When CBr₃F (Pnma) (at 1.5 GPa) is calculated with HSE06+D3(BJ), the computed bandgap is 4.70 eV. When Co₂In₃Ni₂ (R3m) is calculated with PBEsol+DMFT, the highest long-lived on-site d-electron moment in the paramagnetic (PM) phase is 1.174 Bohr magnetons, the largest instantaneous d-shell moment m_inst is 1.687 Bohr magnetons and the ratio of the quasiparticle effective mass to the band mass is 3.044. We ran r2SCAN+D3(BJ) on O (C2/m) (remark: doubtful) and found that its average nearest-neighbor distance is 1.222 Å, its distance from oxygen to the closest atom in its first coordination shell is 1.221 Å and its longest O bond length in the first coordination shell is 1.222 Å. We ran DFT (PBEsol) on Sn2MgO3 (Pmn21) and found that its hole effective mass (harmonic mean over directions) is 0.458 m₀ and its median optical transition energy is 3.412 eV.